Computed values

Task: estimate the r2SCAN+D3(BJ)-ATM result for a neutral Te vacancy (V(Te)) (site 6 of 6) in orthorhombic MgCd2Zn3Te6 (#25) (24-site supercell, all Δμ = 0 relative to the elemental phases).
Answer: E_f 2.89 eV

Q: What does GGA-PBEsol give for a neutral vanadium vacancy (Vac(V)) (14-fold site) in orthorhombic V6Al2C (#71) (36-site supercell, all Δμ = 0 relative to the elemental phases)?
A: The E_f is 3.32 eV.

Q: What does PET-OMAD-S (machine-learned potential) give for a neutral Rh vacancy in RuRhPt6 (P4/mmm) (32-atom cell, from the pure elements)?
A: The E_f is 0.87 eV.

Q: What does r²SCAN give for a neutral Ca-on-Pd antisite (site 3 of 3) in Ca6Pd5Ag (Cmmm) (36-atom cell, from the pure elements)?
A: The E_f is 1.95 eV.

Task: estimate the r²SCAN result for a neutral Y self-interstitial (Y(i)) in rhombohedral Ca4Y3ScTe8 (#166) (32-site supercell, all Δμ = 0 relative to the elemental phases).
Answer: E_f 2.77 eV

Q: What does r²SCAN give for a neutral Nb vacancy (site 5 of 5) in Nb11W (Immm) (36-atom cell, Nb-rich)?
A: The E_f is 3.19 eV.

Q: What does SevenNet-l3i5+D3(BJ) (machine-learned potential) give for a neutral F vacancy (V(F)) in trigonal ZrP2O6F2 (#147) (33-site supercell, all Δμ = 0 relative to the elemental phases)?
A: The E_f is 5.02 eV.

Q: What does MACE-MPA-0 (machine-learned potential) give for a neutral Cu vacancy in TiPt9Cu2 (P4/mmm) (48-atom cell, from the pure elements)?
A: The E_f is 1.13 eV.

Q: What does HSE06 give for a neutral Cd vacancy (V(Cd)) in cubic Mg3CdSe4 (#215) (32-site supercell, all Δμ = 0 relative to the elemental phases) (remark: doubtful: it includes the strain energy of another functional's geometry)?
A: The E_f is 4.74 eV.

Q: What does TM give for a neutral Te vacancy (site 2 of 2) in Hg4SeTe3 (Pmn21) (32-atom cell, from the pure elements) (remark: doubtful: it includes the strain energy of another functional's geometry)?
A: The E_f is 1.02 eV.

Q: What does TPSS give for a neutral interstitial Cu atom (Cu(i)) in orthorhombic Mg3ZnO4 (#44) (32-site supercell, all Δμ = 0 relative to the elemental phases) (remark: doubtful: it includes the strain energy of another functional's geometry)?
A: The E_f is 5.22 eV.

Q: What does HSE06 give for a neutral Sn-on-Te antisite defect (Sn(Te)) (next to 1 Ca, 3 Pb and 2 Sn) in monoclinic CaPb2SnTe4 (#10) (32-site supercell, all Δμ = 0 relative to the elemental phases) (remark: doubtful: it includes the strain energy of another functional's geometry)?
A: The E_f is 2.63 eV.